Calculated properties

rev-vdW-DF2 gives Ru substituting for W adjacent to V_S in free-standing monolayer 2H-WS$_2$ a favoured charge state q for E$_F$ in the middle of the gap of 0.00 e.

rev-vdW-DF2 gives substitutional defect Hf_Mo in an unsupported 2H-MoTe$_2$ sheet one monolayer thick a favoured charge state q for E$_F$ in the middle of the gap of -1 e.

r²SCAN+rVV10 predicts that 2H-WSe$_2$ (monolayer, free-standing), defect: V_W has a favoured charge state q for E$_F$ in the middle of the gap of 0.00 e.

dielectric-dependent range-separated hybrid r²SCAN gives substitutional vanadium at the Mo site with an adjacent H adatom in free-standing monolayer 2H-MoSe$_2$ a favoured charge state q for E$_F$ in the middle of the gap of 0.00 e, a highest accessible stable charge state q of 1 e and a most negative stable charge state of -1 e.

dielectric-dependent range-separated hybrid r²SCAN gives platinum substituting for molybdenum next to one hydrogen adatom in free-standing monolayer 2H-MoS$_2$ a favoured charge state q for E$_F$ in the middle of the gap of 0.00 e, a highest accessible stable charge state q of 1 e and a most negative stable charge state of -1 e.